Simulation summary

Calculations on a $\mathrm{Ni_{W}}^{0}$ center in CoNi$_{2}$W (I$\bar{4}$m2, No. 119) (32-atom cell) with HSEsol yield a DOS within ~0.4 eV of E$_{F}$ of 0.502 states/eV per atom.
With DFT-PBEsol, we obtain for a $\mathrm{Au_{Ni}}$ center (11-fold site) in Ni$_{5}$Si$_{2}$ (P2/m, No. 10) (1 in 20) a DOS within ~0.4 eV of E$_{F}$ of 0.567 states/eV per atom.